Simulation summary

Crystal & Space group & Case & Theory & Remark & Defect formation enthalpy ΔHf [eV] \\
\hline
Hf2Ti2S5Se3 & Pm & neutral S vacancy (site 4 of 5), 24-atom cell, from the pure elements & HSE06+D3(BJ) & doubtful: it includes the strain energy of another functional's geometry & 4.53 \\
tetragonal Ag2ScSb & P4/mmm & neutral antisite Ag on the Sc sublattice, 32-atom host supercell, chemical potentials taken from the elemental phases & rev-vdW-DF2 & doubtful: it includes the strain energy of another functional's geometry & 2.58 \\
Pt3TeSSe4 & P3m1 & neutral Te-on-Se antisite (site 4 of 4), 36-atom cell, from the pure elements & HSE06+D3(BJ) & doubtful: it includes the strain energy of another functional's geometry & -0.15 \\
SrYAgSTe2 & Cmcm & neutral Ag-on-Y antisite, 36-atom cell, from the pure elements & MACE-MPA-0 (machine-learned potential) & - & 4.15 \\
VOF3 (vanadyl trifluoride) & - & neutral O vacancy defect in a sheet, 40-atom host supercell, chemical potentials taken from the elemental phases & DFT (LDA) & doubtful: it includes the strain energy of another functional's geometry & 3.23 \\
monoclinic ZrY2CaAs4 & P2/m & neutral Ca vacancy defect, 32-atom host supercell, chemical potentials taken from the elemental phases & DFT-r2SCAN & - & 5.12 \\
SrPb2Ti3O9 & Pm & neutral Pb vacancy (site 1 of 2), 30-atom cell, from the pure elements & r2SCAN+rVV10 & - & 4.70 \\
trigonal Ni2CoTi2Si4 & P-3m1 & neutral Ni vacancy defect, 36-atom host supercell, chemical potentials taken from the elemental phases & DFT-HSE06 & doubtful: it includes the strain energy of another functional's geometry & 2.13 \\
La9In3N2 & P-3m1 & neutral La interstitial, 28-atom cell, from the pure elements & DFT-PBEsol & - & 2.53 \\
tetragonal PtFeHf2Sb2 & I-42d & neutral antisite Hf on the Fe sublattice, 24-atom host supercell, chemical potentials taken from the elemental phases & DFT-PBEsol & - & 5.13 \\
orthorhombic Al2SrTe4 & Cccm & neutral Te vacancy defect (site 2 of 2), 28-atom host supercell, chemical potentials taken from the elemental phases & r2SCAN+D3(BJ) & - & 3.01 \\
hexagonal PbMgSSe & P-6m2 & neutral antisite Se on the Pb sublattice, 32-atom host supercell, chemical potentials taken from the elemental phases & PET-OMat-S (machine-learned potential) & doubtful: it includes the strain energy of another functional's geometry & 2.04 \\
cubic IrFeV6 & Pm-3 & neutral antisite Ir on the Fe sublattice, 32-atom host supercell, chemical potentials taken from the elemental phases & PET-OMat-S (machine-learned potential) & - & -1.35 \\
hexagonal AuSrAs & P6_3/mmc & neutral Sr vacancy defect, 24-atom host supercell, chemical potentials taken from the elemental phases & DFT-r2SCAN & doubtful & 4.08 \\
rhombohedral ordered Hf0.5Ti1.5CN & R-3m & neutral antisite Hf on the Ti sublattice (next to 3 C and 3 N), 32-atom host supercell, chemical potentials taken from the elemental phases & SevenNet-0 (machine-learned potential) & - & -0.09 \\
trigonal VSrNaF6 & P312 & neutral H in an interstitial position, 27-atom host supercell, chemical potentials taken from the elemental phases & DFT-HSE06 & doubtful: it includes the strain energy of another functional's geometry & 2.04 \\
trigonal Cs3H2F & P-3m1 & neutral Li in an interstitial position, 24-atom host supercell, chemical potentials taken from the elemental phases & DFT-PBEsol & - & 0.88 \\
tetragonal Al3Au4La2Si & P-4m2 & neutral antisite Si on the Au sublattice (site 1 of 3), 30-atom host supercell, chemical potentials taken from the elemental phases & SevenNet-l3i5 (machine-learned potential) & - & 0.43 \\
InNiSb & F-43m & neutral Sb-on-Ni antisite, 24-atom cell, from the pure elements & DFT-HSE06 & doubtful: it includes the strain energy of another functional's geometry & 3.40 \\
monoclinic Y2Mg3Si3N8 & Pm & neutral Mg vacancy defect (site 2 of 2), 32-atom host supercell, chemical potentials taken from the elemental phases & DFT-PBEsol & - & 5.00 \\
trigonal MoW4TaN6 & P3m1 & neutral W vacancy defect (site 1 of 4), 48-atom host supercell, chemical potentials taken from the elemental phases & DFT-r2SCAN & - & 0.67 \\
tetragonal Ni6FeCr & P4/mmm & neutral antisite Cr on the Ni sublattice (next to 4 Cr and 8 Ni), 32-atom host supercell, chemical potentials taken from the elemental phases & SCAN+rVV10 & doubtful: it includes the strain energy of another functional's geometry & 0.99 \\
trigonal CoLiNa2H6 & P-3m1 & neutral O in an interstitial position, 60-atom host supercell, chemical potentials taken from the elemental phases & DFT-r2SCAN & doubtful: the cell isn't fully relaxed & -2.70 \\
monoclinic CrCuGeS4 & C2/m & neutral antisite S on the Ge sublattice, 28-atom host supercell, chemical potentials taken from the elemental phases & DFT-HSE06 & doubtful: it includes the strain energy of another functional's geometry & 3.00 \\